First-principles data

formula; symmetry; system; theory; vacuum work function [eV]
SrAl12; I4/mmm; (110) surface; DFT-r2SCAN; 3.42
Ta2PtBe2; P4/mbm; (201) surface; DFT-r2SCAN; 4.66
tetragonal Cr₃GeN; No. 113; (100) face; DFT-r2SCAN; 3.57
orthorhombic Cu₅Au₃; No. 65; (221) face; RPBE; 4.72